First-principles data

We ran GGA-PBEsol on Zn at a substitutional site in diamond (C) (charge state -2) (remark: from a small supercell, whose images affect the defect strongly) and found that its isotropic on-site force constant of Zn is 36.8 eV/Å².